DFT results

compound, space group, system, method, remark, apparent Hall density at T = 295 K based on the magnitude of the average RH [×10²² cm⁻³], Hall mobility μH at 295 K per nanometer of mean free path [cm²/(V s)]
orthorhombic Ga3Pt5, No. 65, "crystal structure from r2SCAN, cell edges c, a, b in order of increasing length", r²SCAN + spin-orbit coupling + Boltzmann transport with a constant mean free path, the same calculation in r2SCAN missed its lab check; the lattice has imaginary phonons at 295 K in one or more functionals; so anisotropic that a polycrystal's value can lie far from the mean, 2.17, 1.95